Re3SnGe2 (space group P6/mmm) by HSE12s => lowest ω_opt(Γ) (< 0 if imaginary) -103.2 cm^-1
Mn4RhAu3 (space group I4/mmm) by DFT-r2SCAN (remark: not the ground state; doubtful: it relaxed to a cell whose proportions differ from the given one's by over 8%) => lowest ω_opt(Γ) (< 0 if imaginary) 30.72 cm^-1
Au4CuSi (space group P4/mmm) by DFT-PBEsol => lowest ω_opt(Γ) (< 0 if imaginary) 43.92 cm^-1
Pt2CuGa (space group Pmmm) by DFT-HSE06 => lowest ω_opt(Γ) (< 0 if imaginary) 79.36 cm^-1